Simulation summary

1. rhombohedral IrCo3Y2 (R-3m): DFT-r2SCAN ΔEf -0.36 eV atom⁻¹
2. monoclinic CoCu4O5 (C2/c): r2SCAN+U ΔEf -0.87 eV atom⁻¹
3. trigonal Mn3Li2Te4 (P-3m1): r2SCAN+rVV10 ΔEf -0.73 eV atom⁻¹
4. monoclinic ZrScNa3Se5 (Cm): vdW-DF3-opt2 ΔEf -1.42 eV atom⁻¹
5. orthorhombic MoNi2O4 (Cmmm): r2SCAN+U ΔEf -1.40 eV atom⁻¹
6. orthorhombic NiCsO (Cmcm): DFT-r2SCAN ΔEf -1.04 eV atom⁻¹
7. tetragonal AgYAs (P4/nmm): DFT-r2SCAN ΔEf -1.12 eV atom⁻¹
8. CaRu2O6 (Pmn21): DFT-r2SCAN ΔEf -1.54 eV atom⁻¹